First-principles data

AlB2-type tungsten diboride was studied in hybrid DFT (HSE06) (remark: doubtful: the cells may differ in a second way, such as a distortion that only some of them made, so their differences needn't come from the stated change), where its highest phonon frequency at q = 0 for the cell used in the calculation equals 886.4 cm⁻¹. Within r2SCAN+D3(BJ), Ga2GeSe (I-42d) is found to have a highest phonon frequency at q = 0 for the cell used in the calculation of 301.0 cm⁻¹. V3SnO8 (Immm, no. 71) was studied in hybrid DFT (HSE06), where its highest phonon frequency at q = 0 for the cell used in the calculation equals 833.0 cm⁻¹ and its maximum local spin moment equals 0.899 μB. Within DFT (PBEsol), CdAl4O7 (C2/c) is found to have a highest phonon frequency at q = 0 for the cell used in the calculation of 899.0 cm⁻¹. Within r2SCAN+D3(BJ), HfVI6 (C2/m, no. 12) (+0.75% biaxial strain in the (0001) plane) is found to have a highest phonon frequency at q = 0 for the cell used in the calculation of 210.9 cm⁻¹, a maximum local spin moment of 2.636 μB, a strain energy of 0.312 meV per atom and an avg. in-plane stress (+ = tension) of 0.172 GPa. Within DFT (r2SCAN), RbIBrCl (R3m, no. 160) is found to have a highest phonon frequency at q = 0 for the cell used in the calculation of 230.4 cm⁻¹ and a RbIBr2–RbICl2 mixing energy (R-3m endmembers as reference) of 4.089 meV per atom. Cu3TaSe2STe (Cm) was studied in DFT (PBEsol), where its highest phonon frequency at q = 0 for the cell used in the calculation equals 399.5 cm⁻¹ and its Cu3TaS3Te–Cu3TaSe3Te mixing energy (R3m endmembers as reference) equals -0.914 meV per atom. K2In2Si3GeO12 (P1, no. 1) was studied in DFT (r2SCAN), where its highest phonon frequency at q = 0 for the cell used in the calculation equals 1018 cm⁻¹ and its KInGe2O6–KInSi2O6 mixing energy (C2/c endmembers as reference) equals 2.738 meV per atom.